| crystal | case | theory | remark | Bader charge on the attacked Te atom [e] | net atomic charge of the leaving O from Bader analysis [e] | Bader effective charge of the F atom originating from the molecule [e] | Bader effective charge of the H atom that undergoes transfer [e] |
|---|---|---|---|---|---|---|---|
| amorphous TeO2 | reaction Te-O + HF → Te-F + H-O of one molecule with one Te-O bond, at one 1.91 Å bond picked as typical, with the attacked Te bonded to 3 O, and the leaving O to 2 Te at an angle of 131° to the bond, in the product | r2SCAN+rVV10 | a learned potential made the glass; the molecule splits at another bond first; the attacked bond doesn't fully break | 2.40 | -1.25 | -0.78 | 0.64 |